At the HSE06 + one-dimensional multiphonon theory level, Sn on Ge's site next to interstitial H in diamond-cubic Ge [Fd-3m] (net spin 1 μB at charge 0 and 0 μB at charge -1) (remark: one charge is never the lowest (negative U); from an extrapolated curve; such values missed their lab check badly, and real capture can be far faster) shows a direct NMP hole capture cross section, 150 K, charge state -1 of 2.3e-14 cm².